Relaxed structures from a DFT study of the gas-phase ligand exchange Ir(hfac)(CO)2 + SiH2Cl2 → IrCl(CO)2 + SiH2ClOC(CF3)(CHC(CF3)(O)); hfac: hexafluoroacetylacetonate

They can include metastable forms and fragments. Learned potentials proposed many of the starting structures.

A free molecule (5 C, 1 Cl, 6 F, 3 H, 2 O and 1 Si atoms, singlet), relaxed in ωB97X-D3(BJ):
18
pbc="F F F"
O -1.733 -0.556 0.503
C -0.976 -1.027 -0.323
C 0.329 -0.483 -0.687
H 0.951 -1.021 -1.401
C 0.744 0.719 -0.23
O 0.117 1.522 0.611
Si -0.68 1.209 2.062
H -2.101 1.548 1.969
H -0.288 -0.11 2.582
Cl 0.151 2.589 3.332
C 2.059 1.34 -0.712
F 2.699 0.543 -1.58
F 1.825 2.514 -1.315
F 2.872 1.56 0.332
C -1.409 -2.299 -1.102
F -2.59 -2.748 -0.693
F -1.478 -2.029 -2.418
F -0.492 -3.27 -0.927

The products' complex (7 C, 2 Cl, 6 F, 3 H, 1 Ir, 4 O and 1 Si atoms, singlet), relaxed in ωB97X-D3(BJ):
24
pbc="F F F"
Ir -0.644 2.827 1.484
C -1.518 3.717 2.852
O -2.065 4.26 3.696
C 0.764 4.016 1.566
O 1.644 4.744 1.605
O -0.871 -0.795 -1.876
C 0.275 -1.323 -1.865
C 1.01 -1.632 -0.718
H 2.001 -2.073 -0.778
C 0.39 -1.409 0.502
O -0.762 -0.893 0.668
C 1.06 -1.824 1.825
F 2.284 -2.327 1.613
F 0.318 -2.761 2.431
F 1.166 -0.769 2.634
C 0.82 -1.658 -3.269
F 0.857 -0.555 -4.02
F 0.02 -2.555 -3.858
F 2.056 -2.172 -3.202
Cl -2.428 1.233 1.314
Si -1.776 0.029 -0.498
H -2.066 1.165 -1.379
H -2.937 -0.879 -0.457
Cl 0.4 1.636 -0.269
